At the PBE level, SnSi2 (space group P6/mmm) shows a density of 4.749 g/cm³, a mean distance to the nearest neighbour of 2.675 Å, a lattice constant a of 4.232 Å, a lattice constant c of 3.943 Å and a shortest distance from Sn to another atom of 3.139 Å.
At the PBE level, TaW (space group R3̄m) shows a density of 17.22 g/cm³, a mean distance to the nearest neighbour of 2.793 Å, a lattice constant a of 3.066 Å, a lattice constant c of 12.96 Å and a shortest distance from W to another atom of 2.793 Å.
According to PBE, Pt₆InAs (space group P4/mmm) has a density of 17.33 g/cm³, a mean distance to the nearest neighbour of 2.822 Å, a lattice constant a of 4.042 Å, a lattice constant c of 7.976 Å and a mean distance from the As site to its 12 nearest neighbours of 2.826 Å.
According to PBE, B2 SiCo has a density of 6.697 g/cm³, a mean distance to the nearest neighbour of 2.411 Å, a lattice constant a of 2.784 Å and a mean distance from the Si site to its 8 nearest neighbours of 2.411 Å. As measured, SiCo (FeSi type, P213) has a density of 6.506 g/cm³.
At the r2SCAN level, Zr3W3C5 (space group Cm) shows a density of 10.67 g/cm³, a mean distance to the nearest neighbour of 2.120 Å, a lattice constant a of 5.521 Å, a lattice constant b of 9.546 Å, a lattice constant c of 5.550 Å and a β of the conventional cell of 109.6 °.
According to r2SCAN, WTiC (space group Pna2₁) has a density of 10.77 g/cm³, a mean distance to the nearest neighbour of 2.104 Å, a lattice constant a of 5.242 Å, a lattice constant b of 6.036 Å, a lattice constant c of 4.751 Å and a mean distance from the Ti site to its 3 nearest neighbours of 2.122 Å.
At the PBE level, zinc-blende potassium chloride shows a density of 1.401 g/cm³, a mean distance to the nearest neighbour of 3.062 Å, a lattice constant a of 7.071 Å and a shortest distance from K to another atom of 3.062 Å. When KCl (sylvine, cubic, Fm-3m) is measured, the density is 1.99 g/cm³.
At the PBEsol level, Ag2InAlSe4 (space group Ama2) shows a density of 5.428 g/cm³, a mean distance to the nearest neighbour of 2.461 Å, a lattice constant a of 8.476 Å, a lattice constant b of 8.439 Å and a lattice constant c of 11.52 Å.
At the PBEsol level, Ti₄Al₃Ru (space group Im3̄m) shows a density of 5.078 g/cm³, a mean distance to the nearest neighbour of 2.707 Å, a lattice constant a of 6.251 Å and a mean distance from the Ti site to its 8 nearest neighbours of 2.707 Å.
At the LDA level, 6H-silicon carbide (space group P6₃mc) (started as P63mc (form 2)) shows a density of 3.259 g/cm³, a mean distance to the nearest neighbour of 1.878 Å, a lattice constant a of 3.067 Å, a lattice constant c of 15.05 Å and a shortest distance from Si to another atom of 1.877 Å. Experimentally, SiC (P63mc) has a density of 3.2 g/cm³ (α (6H)) and a = 3.08, c = 15.1 Å (6H, 300 K).
At the PBE level, FeMn₂Ni (space group P4/mmm) (remark: not the ground state) shows a density of 8.762 g/cm³, a mean distance to the nearest neighbour of 2.450 Å, a lattice constant a of 3.465 Å, a lattice constant c of 3.542 Å and a mean distance from the Mn site to its 12 nearest neighbours of 2.468 Å.
According to PBE, LuInO₃ (space group I4/mcm) has a density of 8.420 g/cm³, a mean distance to the nearest neighbour of 2.144 Å, a lattice constant a of 5.783 Å, a lattice constant c of 7.968 Å and a mean distance from the In site to its 6 nearest neighbours of 2.125 Å. Experiment gives LuInO3 (P63cm) a density of 8.3 g/cm³.